DFT results

ordered MoSnS2.5Se1.5 (Cm, monoclinic)
functional: r2SCAN+rVV10
remark: doubtful: the average over energy may be far from the value at the Fermi level itself, and can even change the other way
average DOS within approximately ±0.4 eV of the Fermi level: 0.444 states/eV per atom

germanium (Ge), point defect H_i⁰, 32-atom supercell
functional: GFN1-xTB (tight binding)
average DOS within approximately ±0.4 eV of the Fermi level: 0.128 states/eV per atom

Y3ThN4 (yttrium thorium nitride) (Pm-3m, cubic)
functional: DFT (PBEsol)
average DOS within approximately ±0.4 eV of the Fermi level: 0.177 states/eV per atom
polycrystalline shear modulus in the Voigt-Reuss-Hill approximation: 112.7 GPa
E_Hill: 279.3 GPa
maximum phonon frequency at Γ (simulation cell): 400.9 cm⁻¹
ThN–YN mixing energy (Fm-3m endmembers as reference): 1.133 meV/atom
Poisson's ratio νH in the Hill approximation: 0.239

TiNb2MoN4 (titanium niobium molybdenum nitride) (P-3m1, trigonal), point defect V_Mo⁰, 32-atom supercell
functional: DFT (PBEsol)
average DOS within approximately ±0.4 eV of the Fermi level: 0.386 states/eV per atom

GeSb2Se2Te2 (R-3m, rhombohedral), point defect As_Se, site fraction 1/8
functional: optB88-vdW
average DOS within approximately ±0.4 eV of the Fermi level: 0.307 states/eV per atom

ordered In0.5Ga0.5Te (R-3m, rhombohedral), point defect Cd_In, site fraction 1/7
functional: r2SCAN meta-GGA
average DOS within approximately ±0.4 eV of the Fermi level: 0.386 states/eV per atom

ScAuGe (P63mc)
functional: DFT (PBE)
remark: doubtful
average DOS within approximately ±0.4 eV of the Fermi level: 0.233 states/eV per atom

Ti3SeS2 (Cm, monoclinic)
functional: DFT (PBE)
average DOS within approximately ±0.4 eV of the Fermi level: 0.332 states/eV per atom

metallic rhodium (Rh)
functional: DFT (PBEsol)
average DOS within approximately ±0.4 eV of the Fermi level: 1.339 states/eV per atom

Co6MoSi6 (P6/mmm)
functional: DFT (PBE)
average DOS within approximately ±0.4 eV of the Fermi level: 0.661 states/eV per atom
polycrystalline shear modulus in the Voigt-Reuss-Hill approximation: 137.5 GPa
E_Hill: 341.0 GPa
elastic constant C11: 386.4 GPa
elastic constant C12: 113.5 GPa
elastic constant C13: 118.9 GPa

FeCoNi2B4 (iron cobalt nickel boride) (Pm, monoclinic), point defect Fe_Ni⁰ (site 2 of 2), 32-atom supercell
functional: DFT (PBE)
remark: doubtful: the average over energy may be far from the value at the Fermi level itself, and can even change the other way
average DOS within approximately ±0.4 eV of the Fermi level: 0.391 states/eV per atom

ordered Sn0.5Ge0.5 (P2_1/m, monoclinic)
functional: DFT (PBE)
average DOS within approximately ±0.4 eV of the Fermi level: 0.102 states/eV per atom

ordered Hf0.75Ti0.25C (R-3m, rhombohedral)
functional: DFT-LDA
average DOS within approximately ±0.4 eV of the Fermi level: 0.161 states/eV per atom

intermetallic Be3Ti (R-3m, rhombohedral), Ti-site vanadium (20-fold site), dopant: V, 11.1%
functional: DFT (PBEsol)
average DOS within approximately ±0.4 eV of the Fermi level: 0.530 states/eV per atom
spin polarization near the Fermi level: -5.99 %
net spin magnetic moment per cell: 5.17 μ_B
maximum atom-resolved spin moment: 0.603 μ_B

ordered HfS0.5SeTe0.5 (P3m1, trigonal)
functional: PBE+D3(BJ)
remark: doubtful
average DOS within approximately ±0.4 eV of the Fermi level: 0.181 states/eV per atom

intermetallic CoNiCu2 (Cm, monoclinic), point defect Al_Co (next to 2 Co, 5 Cu and 5 Ni), site fraction 1/6
functional: DFT (PBE)
average DOS within approximately ±0.4 eV of the Fermi level: 0.936 states/eV per atom
spin polarization near the Fermi level: -53.75 %
net spin magnetic moment per cell: 9.572 μ_B
maximum atom-resolved spin moment: 1.604 μ_B

CoNi2Sn2S2 (cobalt nickel tin sulfide) (C2/m, monoclinic)
functional: DFT-LDA
remark: doubtful: the smearing may have much effect on the result
average DOS within approximately ±0.4 eV of the Fermi level: 0.636 states/eV per atom
maximum atom-resolved spin moment: 0.000 μ_B

tantalum monocarbide (TaC) (P6_3mc, hexagonal), point defect V_Ta⁰ (site 2 of 2), 32-atom supercell
functional: revTPSS
average DOS within approximately ±0.4 eV of the Fermi level: 0.375 states/eV per atom

TiSnS4 (P2/m), Ta substituting for Ti, 1 in 4
functional: PBE+D3(BJ)
remark: doubtful: the average over energy may be far from the value at the Fermi level itself, and can even change the other way
average DOS within approximately ±0.4 eV of the Fermi level: 0.186 states/eV per atom

Sn6Ge3Si5 (Cm), Sb substituting for Sn (site 2 of 6), 8.33% Sb
functional: r2SCAN meta-GGA
average DOS within approximately ±0.4 eV of the Fermi level: 0.140 states/eV per atom

AlVC2 (aluminum vanadium carbide) (P3m1, trigonal)
functional: DFT (PBE)
average DOS within approximately ±0.4 eV of the Fermi level: 0.330 states/eV per atom

intermetallic ZrTi2 (P6/mmm, hexagonal), point defect Y_Zr, dopant: Y, 16.7%
functional: DFT (PBE)
average DOS within approximately ±0.4 eV of the Fermi level: 1.101 states/eV per atom

CuO (F-43m)
functional: r2SCAN meta-GGA
average DOS within approximately ±0.4 eV of the Fermi level: 1.041 states/eV per atom

hcp Ni (P63/mmc), Cu substituting for Ni, 6.25% Cu
functional: DFT (PBEsol)
average DOS within approximately ±0.4 eV of the Fermi level: 1.586 states/eV per atom
spin polarization near the Fermi level: -66.86 %
net spin magnetic moment per cell: 9.057 μ_B
maximum atom-resolved spin moment: 0.659 μ_B

intermetallic Hf6AgBi2 (P-62m, hexagonal)
functional: MS2
average DOS within approximately ±0.4 eV of the Fermi level: 0.660 states/eV per atom

Hf5ZrC6 (hafnium zirconium carbide) (C2/m, monoclinic)
functional: DFT (PBEsol)
average DOS within approximately ±0.4 eV of the Fermi level: 0.147 states/eV per atom

D03-ordered triiron aluminide
functional: r2SCAN meta-GGA
remark: doubtful: the average over energy may be far from the value at the Fermi level itself, and can even change the other way
average DOS within approximately ±0.4 eV of the Fermi level: 0.755 states/eV per atom
spin polarization near the Fermi level: -54.02 %

Hf2Ti3CN4 (R3m), S substituting for N (site 1 of 4), 25% S
functional: DFT (PBE)
average DOS within approximately ±0.4 eV of the Fermi level: 0.388 states/eV per atom

L12-ordered Fe3Pt, point defect Cu_Pt, site fraction 1/8
functional: DFT-LDA
average DOS within approximately ±0.4 eV of the Fermi level: 1.337 states/eV per atom
spin polarization near the Fermi level: -14.62 %
net spin magnetic moment per cell: 60.52 μ_B
maximum atom-resolved spin moment: 2.404 μ_B

Si4GeC3 (P-43m, cubic), point defect N_C, dopant: N, 16.7%
functional: WC
average DOS within approximately ±0.4 eV of the Fermi level: 0.075 states/eV per atom

ordered Si0.5Ge0.25Sn0.25 (P3m1, trigonal), point defect Mg_Sn, dopant: Mg, 11.1%
functional: DFT (PBEsol)
average DOS within approximately ±0.4 eV of the Fermi level: 0.147 states/eV per atom

Pd5CdSe (palladium cadmium selenide) (P4/mmm, tetragonal), point defect Pt_Pd (11-fold site), dopant: Pt, 20%
functional: r2SCAN meta-GGA
average DOS within approximately ±0.4 eV of the Fermi level: 0.329 states/eV per atom